crystal  system  theory  remark  result
a P vacancy near the interface of HfO2 on In-terminated InP(001)  2.0 Å into the InP from interface 2, the lower cation-terminated (001) face of InP against HfO2, at a site bonded to 4 In, Fermi level at the VBM of InP, against black P  HSE  one site in one model; the defect moves or rebonds away from this site; not converged with the cell's size; not checked against measurements  E_f (q = -3) 7.29 eV
Si vacancy near the Si3N4/Si(111) interface  Si region, 4.6 Å from interface no. 1, 4 Si in the site's first coordination shell, εF at the Si valence band top, atoms exchanged with elemental Si  HSE  one site in one model; a nearby site is lower; a lower state of another sort isn't counted; not checked against measurements  E_f (q = +2) 4.10 eV; E_f (q = +1) 3.78 eV; E_f (q = 0) 3.79 eV; E_f (q = -1) 4.59 eV
H interstitial near the m-ZrO2(001)/a-SiO2 interface  0.4 Å into amorphous SiO2 from interface 1, bonded to 1 O at charge +1 and to 2 Zr at charge -1, EF at the VBM of monoclinic ZrO2, H2 molecule reference  HISS  one site in one model; its depth differs with its charge; not checked against measurements  E_f (q = -1) 5.40 eV
H_i defect in amorphous In-Ga-Sn-Zn oxide (In:Ga:Sn:Zn = 2:1:1:2)  averaged over sites, EF = CBM, ½H2 reference  HISS  a learned potential made the glass; not checked against measurements; some of its traps are shallow in r2SCAN, and may ionise in a larger cell  E_f (q = -1) 0.49 eV